DFT results

Q: What does HSE06 on r2SCAN geometries give for an O atom (bonded to 1 In, 1 Ga and 1 Zn; 3.81 Å from the defect) at an O vacancy holding one H (charge -1; as H on metal; the missing O was bonded to 1 In and 3 Zn; nearest metals In at 1.4 Å, Zn at 2.2 Å, Zn at 2.4 Å, Zn at 3.0 Å and In at 3.2 Å) in InGaZnO4 (amorphous) (remark: such values missed their lab check; a learned potential made the glass; metals trap two of the electrons, and in HSE06 such forms are almost never as stable as charge +1; includes a lasting rearrangement of the glass; the sign means little, as η is near 1)?
A: The C_Q(¹⁷O) is 4.51 MHz.